orthorhombic Al1 N2 Sc1 [Pna2_1] by DFT (r2SCAN) -> ion-clamped dielectric constant 5.36, frequency of the lowest Γ-point optical mode 164 cm-1, highest Γ-point phonon frequency including LO–TO splitting 843 cm-1, mean polar phonon frequency 448 cm-1